DFT results

crystal; space group; method; remark; result
LaLiO2; R-3m; HSE06 hybrid DFT; without LO-TO splitting; top zone-centre optical mode 789 cm⁻¹
Pd2NiGe4; R-3m; HSE12s+SOC; -; cell volume per atom 16.2 Å^3/atom